Calculated properties

Rb2NiO2 in I4/mmm, (110) surface plane by DFT (r2SCAN) → adsorption energy of whole CH4 in r2SCAN -0.12 eV
chalcopyrite AgGaS2, (110) surface plane by DFT (r2SCAN) → adsorption energy of whole CH4 in r2SCAN -0.10 eV
α-Li2O, (110) surface plane by DFT (r2SCAN) → adsorption energy of whole CH4 in r2SCAN -0.12 eV
CsTl3Sn in Cmcm, (110) surface plane by DFT (r2SCAN) → adsorption energy of whole CH4 in r2SCAN -0.09 eV
Cu2MgSiSeS3 in Pmn2_1, (010) surface plane by DFT (r2SCAN) → adsorption energy of whole CH4 in r2SCAN -0.10 eV
MnNi2 in I4_1/amd, (116) surface plane by DFT (r2SCAN) → adsorption energy of whole CH4 in r2SCAN -0.06 eV
YMgAu in P-62m, (11-21) surface by DFT (r2SCAN) → adsorption energy of whole CH4 in r2SCAN -0.16 eV
Sc4Ni3Ir in Im-3m, (110) surface plane by DFT (r2SCAN) → adsorption energy of whole CH4 in r2SCAN -0.12 eV
La4Zn2O in Fd-3m, (100) surface plane by DFT (r2SCAN) → adsorption energy of whole CH4 in r2SCAN -0.21 eV
Sm3Cu2Ga3 in Cmcm, (010) surface by DFT (r2SCAN) → adsorption energy of whole CH4 in r2SCAN -0.19 eV
LaAuIn in P-62m, (0001) surface by DFT (r2SCAN) → adsorption energy of whole CH4 in r2SCAN -0.16 eV
palmierite-type Sr3V2O8, (10-11) surface plane by DFT (r2SCAN) → adsorption energy of whole CH4 in r2SCAN -0.15 eV